At the r2SCAN meta-GGA level, ordered Sn2.5Si1.5Pb (#44) (under biaxial strain of +1% in the (001) plane) shows a density of states within about 0.2 eV of the Fermi level of 0.156 states/eV per atom. According to AM05, Zn5MgS6 (#21) (uniaxial strain ∥ [001]: -3%, transverse dimensions constant) has a hole mass (harmonic mean over directions) of 0.454 m_e. According to r2SCAN meta-GGA, BiSn2SbTe5 (#36) (remark: doubtful: the gap is so narrow that the bands may be crossed or inverted) has a calculated smallest direct gap of 0.390 eV. According to DFT (PBEsol), Ga2Cd2O5 (#160) has a formation energy of -1.43 eV per atom. At the DFT-LDA level, Al4CuAg2Ir (#156) (under biaxial strain of +1.5% in the (0001) plane) shows a density of states within about 0.2 eV of the Fermi level of 0.238 states/eV per atom. At the HSE06 hybrid DFT level, NiNa2H4 (#139) shows a density of states within about 0.2 eV of the Fermi level of 0.112 states/eV per atom, an elastic constant C13 of 25.31 GPa, an elastic constant C33 of 41.58 GPa and an elastic constant C44 of 25.63 GPa. At the DFT (PBEsol) level, MoNi7 (Fm-3m) shows a density of 9.581 g/cm³, a mean distance to the nearest neighbour of 2.495 Å, a lattice constant a of 7.056 Å and a mean distance from the Mo site to its 12 nearest neighbours of 2.495 Å. At the r2SCAN meta-GGA level, Nb4GaC2 (R-3m) (-2% uniaxial strain along [11-20]) shows a density of states within about 0.2 eV of the Fermi level of 0.414 states/eV per atom, an energy relative to the unstrained cell of 5.072 meV/atom and a uniaxial stress, positive in tension of -5.811 GPa. At the HSE06 hybrid DFT level, Cd3S2Se (P63mc) shows a calculated smallest direct gap of 1.783 eV. According to DFT (PBEsol), HfWSi (P-62m) has a volume of 16.1 Å³ per atom. According to HSE06 hybrid DFT, Sb2Ga3As5 (#44) has a calculated smallest direct gap of 1.748 eV. According to DFT (PBEsol), GaV2S4 (#141) (+1% uniaxial strain parallel to [110]) has a mean transverse strain of -0.365 %.